Calculated properties

With PET-OMAD-S (machine-learned potential), we obtain for In3Ga2P4Sb [R3m] (+0.8% biaxial strain in the (0001) plane) an E_strain of 1.209 meV per atom and an average in-plane stress (σ_xx + σ_yy)/2 (tensile > 0) of 0.942 GPa.
Calculations on PNO [I212121] (-3% biaxial strain in the (010) plane, other dimensions held) with PBEsol yield an E_strain of 13.30 meV per atom and an average in-plane stress (σ_xx + σ_yy)/2 (tensile > 0) of -5.703 GPa.
With GFN1-xTB (tight binding), we obtain for ordered Sn0.125Si0.875 [P3m1, no. 156] (+3.6% (0001) biaxial strain) an E_strain of 26.26 meV per atom and an average in-plane stress (σ_xx + σ_yy)/2 (tensile > 0) of 4.690 GPa.
With r2SCAN, we obtain for InAlAsSb [Pmm2, no. 25] (uniaxial [010] strain of +2.4%, laterally clamped) an E_strain of 5.218 meV per atom and a uniaxial normal stress (compression negative) of 2.381 GPa.
With PBEsol, we obtain for Al2B3N5 [I-4m2] (-2% biaxial strain in the (100) plane) an E_strain of 14.84 meV per atom and an average in-plane stress (σ_xx + σ_yy)/2 (tensile > 0) of -15.92 GPa.
With PBEsol, we obtain for AlBP2 [P3m1, no. 156] (uniaxially strained by +2% along [11-20]) an E_strain of 3.442 meV per atom and a uniaxial normal stress (compression negative) of 3.459 GPa.
With PET-MAD-S 1.6+D3(BJ) (machine-learned potential), we obtain for Ca3Cd2Cu2As4 [P-3m1, no. 164] (-0.75% (11-20) biaxial strain) an E_strain of 0.902 meV per atom and an average in-plane stress (σ_xx + σ_yy)/2 (tensile > 0) of -0.927 GPa.
With PBEsol, we obtain for K2Cd2OSe2 [C2/m] (+3% biaxial strain in the (010) plane) an E_strain of 7.023 meV per atom and an average in-plane stress (σ_xx + σ_yy)/2 (tensile > 0) of 1.465 GPa.
Calculations on rhombohedral BaTiO3 (under biaxial strain of +3% in the (10-10) plane, other dimensions fixed) with PET-OMat-S (machine-learned potential) yield an E_strain of 14.86 meV per atom and an average in-plane stress (σ_xx + σ_yy)/2 (tensile > 0) of 5.313 GPa.
Calculations on ordered Ge0.75Si0.25 [P3m1, no. 156] (-2% (0001) biaxial strain) with GFN1-xTB (tight binding) yield an E_strain of 9.716 meV per atom and an average in-plane stress (σ_xx + σ_yy)/2 (tensile > 0) of -3.374 GPa.
With PET-OMat-S (machine-learned potential), we obtain for gamma-Ge3N4 (uniaxially strained by +3% along [111]) an E_strain of 13.18 meV per atom and a uniaxial normal stress (compression negative) of 13.51 GPa.
With PBEsol, we obtain for NiAs-type BaO (+2% (10-10) biaxial strain) an E_strain of 6.131 meV per atom and an average in-plane stress (σ_xx + σ_yy)/2 (tensile > 0) of 2.560 GPa.
Calculations on Ag2ZnSiS4 [I-4] (-0.8% uniaxial strain along [110]) with PBEsol yield an E_strain of 0.277 meV per atom and a uniaxial normal stress (compression negative) of -0.551 GPa.
With PBEsol, we obtain for Pb2CdS2Se [Cm, no. 8] (+2% (001) biaxial strain) an E_strain of 4.641 meV per atom and an average in-plane stress (σ_xx + σ_yy)/2 (tensile > 0) of 1.419 GPa.
With PET-OMat-S (machine-learned potential), we obtain for HgGa4P4Te [R3m, no. 160] (-3.6% (0001) biaxial strain) an E_strain of 24.94 meV per atom and an average in-plane stress (σ_xx + σ_yy)/2 (tensile > 0) of -4.997 GPa.
With HSE06, we obtain for Sb4AlNAs4 [I-4] (+1% uniaxial strain along [110]) an E_strain of 0.306 meV per atom and a uniaxial normal stress (compression negative) of 0.401 GPa.
Calculations on NaLiCdO2 [P3m1] (+3% biaxial strain in the (11-20) plane) with PBEsol yield an E_strain of 7.924 meV per atom and an average in-plane stress (σ_xx + σ_yy)/2 (tensile > 0) of 3.320 GPa.
With r2SCAN+rVV10, we obtain for ordered GaTe0.25S0.75 [P3m1, no. 156] (-1.5% (0001) biaxial strain) an E_strain of 4.805 meV per atom and an average in-plane stress (σ_xx + σ_yy)/2 (tensile > 0) of -2.199 GPa.
With r2SCAN, we obtain for K2NiF4-type Ca2SiO4 [I4/mmm] (+1% biaxial strain in the (100) plane) an E_strain of 2.181 meV per atom and an average in-plane stress (σ_xx + σ_yy)/2 (tensile > 0) of 3.248 GPa.
With Tersoff (force field), we obtain for SiC [P3m1, no. 156] (+3% (11-20) biaxial strain) an E_strain of 30.68 meV per atom and an average in-plane stress (σ_xx + σ_yy)/2 (tensile > 0) of 15.36 GPa.
Calculations on ZnZrF6 [R-3, no. 148] (uniaxial [0001] strain of +1.6%, laterally clamped) with PBEsol yield an E_strain of 0.897 meV per atom and a uniaxial normal stress (compression negative) of 1.341 GPa.
With PBEsol, we obtain for Li3Cl2At [Imm2, no. 44] (-1.2% (001) biaxial strain) an E_strain of 0.307 meV per atom and an average in-plane stress (σ_xx + σ_yy)/2 (tensile > 0) of -0.167 GPa.
Calculations on La3SnO [Pm-3m] (+1.6% biaxial strain in the (001) plane) with SevenNet-0 (machine-learned potential) yield an E_strain of 3.435 meV per atom and an average in-plane stress (σ_xx + σ_yy)/2 (tensile > 0) of 1.326 GPa.
With MACE-MPA-0 (machine-learned potential), we obtain for VRh3 [Pm-3m] (+1.5% uniaxial strain along [111], other dimensions held) an E_strain of 4.676 meV per atom and a uniaxial normal stress (compression negative) of 7.023 GPa.
Calculations on orthorhombic Bi2SiO5 [Cmc21, no. 36] (uniaxial [100] strain of -3%, laterally clamped) with r2SCAN yield an E_strain of 5.220 meV per atom and a uniaxial normal stress (compression negative) of -4.072 GPa.
With LDA, we obtain for Ca2SnTe3 [Immm, no. 71] (uniaxial [010] strain of +2%, laterally clamped) an E_strain of 4.236 meV per atom and a uniaxial normal stress (compression negative) of 2.117 GPa.
Calculations on Cd3ZnSTe3 [R3m] (+3% biaxial strain in the (11-20) plane) with PBEsol yield an E_strain of 13.11 meV per atom and an average in-plane stress (σ_xx + σ_yy)/2 (tensile > 0) of 2.286 GPa.
With PET-OMat-S (machine-learned potential), we obtain for HfCu2 [P6/mmm] (+2.25% biaxial strain in the (0001) plane, other dimensions held) an E_strain of 13.71 meV per atom and an average in-plane stress (σ_xx + σ_yy)/2 (tensile > 0) of 6.095 GPa.
With PET-MAD-S 1.6 (machine-learned potential), we obtain for parascandolaite (KMgF3) (shear strain of +2.25% between the [001] and [110] directions) an E_strain of 1.013 meV per atom and a shear stress component of 1.145 GPa.
With PBEsol, we obtain for Mg4Cd2TeSe5 [P1] (+1% uniaxial strain along [001]) an E_strain of 0.362 meV per atom and a uniaxial normal stress (compression negative) of 0.420 GPa.
With PBEsol, we obtain for Sc2AlN3 [Immm, no. 71] (uniaxially strained by -0.5% along [001]) an E_strain of 0.374 meV per atom and a uniaxial normal stress (compression negative) of -2.146 GPa.
With PBEsol, we obtain for Sr2SnO4 [Cmce, no. 64] (-1% (100) biaxial strain) an E_strain of 2.248 meV per atom and an average in-plane stress (σ_xx + σ_yy)/2 (tensile > 0) of -2.476 GPa.